Calculated properties

DFT-HSE06 predicts that ZnPb2SeTe2 in I4/mmm, tetragonal has a calculated direct band gap of 1.070 eV.
r2SCAN+rVV10 gives Pt2NbSe4Te2 in Cm, monoclinic (+0.5% uniaxial deformation along [010]) a lattice constant a of 19.10 angstrom, a unit-cell parameter b of 3.722 angstrom, a lattice constant c of 6.032 angstrom, a mass density of 8.169 g/cm3, an average nearest-neighbour interatomic distance of 2.549 angstrom and a smallest first-neighbour distance of selenium of 2.444 angstrom.
DFT-PBEsol predicts that NbCs3O4 in Imm2, orthorhombic (biaxially strained by -0.75% in the (001) plane) has an E_strain of 0.523 meV per atom and a mean in-plane stress σ∥ (positive = tensile) of -0.349 GPa.
PET-OMat-S (machine-learned potential) gives WTaCr2N4 in P3m1, trigonal a C44 of 17.16 GPa, a polycrystalline Poisson's ratio ν (Hill average) of 0.421, a longitudinal wave speed cL in a polycrystal of 5.462 km/s, an aggregate shear-wave velocity VS of 2.021 km/s and a θD from elastic constants of 302.4 K.